With HSE06@PBE, we obtain for the (0001) surface of alpha-quartz GeO2 (space group P3121) (5.7 Å film) an ionisation energy of 9.5 eV.